Computed values

## Fm-3m Pt(110) on Im-3m W(110)
r2SCAN+rVV10 results
ideal work of separation (W_sep): 5.53 J/m^2
shortest interatomic distance across the interface: 2.56 Å
junction contact potential: 0.510 eV

## InTe (space group Fm-3m)
r2SCAN+rVV10 results
ρ_calc: 6.79 g/cm^3
E_compound − E_competing phases: 48 meV per atom
cohesive energy of the solid: 2.97 eV per atom
DOS at EF: 0.45 per eV per atom
measured: InTe (I4/mcm): density 6.29 g/cm³ (298 K)

## ZnSe(110)/BiGaO3(001) interface
r2SCAN+rVV10 with HSE06 band edges results
VBO (film − the substrate): 1.50 eV
CBO (film − the substrate): 0.903 eV

## P63/mmc Ti2AlN(0001) on P4/nmm ZrSiS(001)
r2SCAN+rVV10 results
ideal work of separation (W_sep): 3.24 J/m^2
shortest interatomic distance across the interface: 2.41 Å
junction contact potential: 0.0265 eV

## Ta7C3 (space group P63)
r2SCAN results
ΔHf: -0.53 eV per atom

## Fm-3m BaTe(100) on I4/mmm Sr4P2O(001), fit 2
r2SCAN+rVV10 results
ideal work of separation (W_sep): 0.394 J/m^2
shortest interatomic distance across the interface: 3.34 Å
interface dipole (ID): 0.0165 eV

## film of AgBr(110) on ZnSe(110), fit 2
r2SCAN+rVV10 results
ideal work of separation (W_sep): 0.848 J/m^2
shortest interatomic distance across the interface: 2.57 Å
interface dipole (ID): 0.00156 eV

## film of Ar(110) on CuGaS2(110)
r2SCAN+rVV10 results
ideal work of separation (W_sep): 0.177 J/m^2
shortest interatomic distance across the interface: 3.40 Å
interface dipole (ID): -0.283 eV